Formula & Symmetry & Functional & E$_{f}$ [eV atom⁻¹] \\
\hline
Cu$_{11}$Sb$_{3}$ & Amm2, No. 38 & r2SCAN meta-GGA & 0.09 \\
SnCaK$_{2}$O$_{4}$ & I$\bar{4}$, No. 82 & HSE06 hybrid DFT & -1.92 \\
PbBe$_{7}$Ge$_{8}$P$_{16}$ & P$\bar{4}$, No. 81 & r²SCANh & -0.22 \\
ZrMgLa$_{2}$O$_{6}$ & P2$_{1}$/c, No. 14 & r2SCAN meta-GGA & -3.60 \\
KTi2N3 & Cmc21 & r2SCAN meta-GGA & -1.40 \\
B$_{2}$SO$_{6}$ & P2$_{1}$/c, No. 14 & r²SCAN+rVV10 & -1.97 \\
Rh$_{3}$K$_{2}$Te$_{6}$ & C2/m, No. 12 & r²SCAN+rVV10 & -0.63 \\
orthorhombic silicon diphosphide & Pnma, No. 62 & r2SCAN meta-GGA & -0.16 \\
Zr$_{5}$CN$_{4}$ & R$\bar{3}$m, No. 166 & r2SCAN meta-GGA & -1.77 \\
Pb$_{2}$Sc$_{3}$N$_{2}$ & P$\bar{3}$m1, No. 164 & r²SCAN+rVV10 & -1.36 \\
Pd2P & Pa-3 & r2SCAN meta-GGA & -0.31 \\
Hf$_{2}$PbO$_{6}$ & Pbcn, No. 60 & r2SCAN meta-GGA & -2.82 \\